Simulation summary

Al21Pt8 in I41/a, tetragonal | PBEsol | near-Fermi-level density of states (DOS, window half-width ≈ 0.4 eV) 0.211 states/eV per atom
In3Y2 in Fdd2, orthorhombic, cadmium on the indium site (11-fold site), 1 in 18 | PBEsol | near-Fermi-level density of states (DOS, window half-width ≈ 0.4 eV) 0.713 states/eV per atom
TiTa2W5 in I4/mmm | HISS | near-Fermi-level density of states (DOS, window half-width ≈ 0.4 eV) 0.702 states/eV per atom
GaInPd4Nb2 in Pmmm, orthorhombic | r2SCAN | near-Fermi-level density of states (DOS, window half-width ≈ 0.4 eV) 0.622 states/eV per atom
AlB3N3As in Pm | vdW-DF-cx | near-Fermi-level density of states (DOS, window half-width ≈ 0.4 eV) 0.157 states/eV per atom
PdPt6La2B in R-3m, rhombohedral, yttrium on the lanthanum site, 1 in 8 | HISS | near-Fermi-level density of states (DOS, window half-width ≈ 0.4 eV) 0.410 states/eV per atom
C15 Co2Nb in Fd-3m, cubic, tin on the cobalt site, 1 in 16 | HSE06 | near-Fermi-level density of states (DOS, window half-width ≈ 0.4 eV) 0.759 states/eV per atom
V6PdAl in Pm-3 | vdW-DF2 | near-Fermi-level density of states (DOS, window half-width ≈ 0.4 eV) 1.373 states/eV per atom
Zn3Hf3N in Fd-3m, cubic, cobalt on the zinc site (12-fold site), 1 in 12 | OFR2 | near-Fermi-level density of states (DOS, window half-width ≈ 0.4 eV) 0.568 states/eV per atom
Ti10Ga3As3 in P-62m, Hf substituting for Ti (next to 2 As, 3 Ga and 10 Ti), 1 in 20 | r2SCAN+rVV10 | near-Fermi-level density of states (DOS, window half-width ≈ 0.4 eV) 0.671 states/eV per atom
Ni4PdTi in F-43m, cubic, neutral nickel vacancy, 24-atom cell | HSE06 | near-Fermi-level density of states (DOS, window half-width ≈ 0.4 eV) 0.380 states/eV per atom | spin polarization around the Fermi energy -18.20 % | net spin magnetic moment per cell 5.967 Bohr magnetons | maximum site-projected spin moment 0.800 Bohr magnetons
Ca2Al3Se6 in C2/m | SG4 | near-Fermi-level density of states (DOS, window half-width ≈ 0.4 eV) 0.345 states/eV per atom